Computed values

1. the reaction Ir(CH2CH)* → Ir* + CH2CH* on Ir(100): harmonic transition-state theory on optB88-vdW//rev-vdW-DF2 (remark: the same calculation in rev-vdW-DF2 missed its lab check on barriers) log10 of the forward rate constant in s⁻¹ (200 °C) 8.2, log10 of the forward rate constant in s⁻¹ (300 °C) 9.0, log10 of the forward rate constant in s⁻¹ (400 °C) 9.6, log10 of the backward rate constant in s⁻¹ (300 °C, per site at unit coverages) 7.0
2. reaction Al(N(CH3)2)2(Cp)* → Al(N(CH3)2)2* + (Cp)* on Al-terminated Ni2Al3(10-11): harmonic transition-state theory on rev-vdW-DF2 (remark: this method missed its lab check on barriers; an adsorbate's ring lies on the surface, and has nearly left its metal) log10 of the forward rate constant in s⁻¹ (200 °C) 7.4, log10 of the forward rate constant in s⁻¹ (300 °C) 8.4, log10 of the forward rate constant in s⁻¹ (400 °C) 9.1
3. bond-breaking step CH3CH(CH3)OH* → CH3CH(CH2)OH* + H* on fluorine-precovered ruthenium (0001), 11.8 F nm⁻², surface cell area 1.02 nm²: harmonic transition-state theory on r2SCAN+rVV10//rev-vdW-DF2 (remark: the same calculation in rev-vdW-DF2 missed its lab check on clean surfaces' barriers; the barrier may be too high, as the path starts above the reactants' lowest state; may be too fast, as any rise to the separated fragments isn't counted) log10 of the forward rate constant in s⁻¹ (200 °C) -1.1, log10 of the forward rate constant in s⁻¹ (300 °C) 1.2, log10 of the forward rate constant in s⁻¹ (400 °C) 2.8
4. Al(CH3)2BrCl* → Al(CH3)BrCl* + CH3* on D0₂₃ ZrAl3(110) (Al-terminated): harmonic transition-state theory on r2SCAN+rVV10//rev-vdW-DF2 (remark: the same calculation in rev-vdW-DF2 missed its lab check on barriers) log10 of the forward rate constant in s⁻¹ (200 °C) -0.3, log10 of the forward rate constant in s⁻¹ (300 °C) 1.8, log10 of the forward rate constant in s⁻¹ (400 °C) 3.3, log10 of the backward rate constant in s⁻¹ (300 °C, per site at unit coverages) -2.8